First-principles data

| formula | symmetry | system | method | remark | directionally averaged hole effective mass (harmonic mean) [m₀] |
|---|---|---|---|---|---|
| LiC | Immm, #71 | (100) in-plane biaxial strain of -2.25%, no out-of-plane cell relaxation | DFT (LDA) | doubtful | 1.718 |
| Al₃InN₄ | Cm, #8 | ε_[010] = +0.75%, uniaxial | DFT-PBEsol | doubtful | 0.916 |
| BaSnHfTiO₆ | F4̄3m, #216 | - | LAK | - | 0.869 |
| InGa₃S₄ | P3m1, #156 | - | vdW-DF-cx | - | 0.425 |